## Zn₂Rh₄TiMg in P4/mmm
PET-OMAD-S (machine-learned potential) results
cell volume per atom: 13.7 Å^3/atom

## ordered Rb₀.₅K₀.₅BaSb in P6̄m2
PBEsol results
polycrystalline shear modulus in the Voigt-Reuss-Hill approximation: 14.98 GPa
polycrystalline Young's modulus (Hill): 37.31 GPa
elastic tensor component C11: 46.05 GPa
elastic tensor component C12: 22.81 GPa
elastic tensor component C13: 9.83 GPa

## Sn₄AgAu₂ in R3̄m, at 1.5 GPa
r²SCAN results
volumetric strain: -1.888 %

## Ni2Ge3Si in Aem2
r²SCAN results
cell volume per atom: 14.3 Å^3/atom

## Ni₃CuBa₂P₈ in P4̄m2
PBEsol results
electronic density of states near the Fermi level (within about 0.4 eV): 0.317 states/eV per atom

## IrAgNi2Al4 in I4mm
HSE06 results
electronic density of states near the Fermi level (within about 0.2 eV): 0.308 states/eV per atom

## Fe2CoNiGe8 in Immm, +0.8% biaxial strain in the (010) plane
PBEsol+DMFT results
largest long-lived d-shell local moment in the paramagnetic state: 0.499 μB
largest unscreened (instantaneous) d-shell local moment: 1.699 μB
mass enhancement factor: 1.632

## Fr2TeCl6 in Fm-3m, +2.4% biaxial strain in the (110) plane, other dimensions held
r²SCAN results
median ħω of optical transitions: 7.210 eV
strain energy per atom: 2.032 meV/atom
⟨σ_∥⟩ (tension positive): 0.542 GPa

## Mo₃Ti₄ in C2/m
SevenNet-l3i5 (machine-learned potential) results
remark: without LO-TO splitting
highest optical phonon frequency at Γ: 242 cm^-1

## PtHfGe in Pnma
vdW-DF2 results
heat of formation: -0.65 eV/atom

## VBaAs₂O₈ in C2/m, +1% biaxial strain in (001), no Poisson relaxation
r²SCAN results
magnetic moment: 0.08 Bohr magnetons per atom

## RbCoBiCl6 in P312, spins ferromagnetic
LDA results
maximum local spin moment: 2.380 μB

## SrSn4Se4S in Immm
PET-OMat-S (machine-learned potential) results
remark: without LO-TO splitting
highest optical phonon frequency at Γ: 192 cm^-1

## TaNbC2 in P-6m2
PET-OMAD-S (machine-learned potential) results
elastic tensor component C44: 123.1 GPa
ν_H: 0.274
longitudinal sound velocity v_l (polycrystalline): 6.736 km/s
aggregate shear-wave velocity V_S: 3.760 km/s
θ_D from the mean sound velocity: 561.8 K

## Al₅In₂Sb₆As in R3m
PBE0-1/3 results
calculated band gap: 1.74 eV

## CuPtF₄ in C2/m, same cell size and shape as PtAgF₄
HSE06 results
maximum local spin moment: 0.806 μB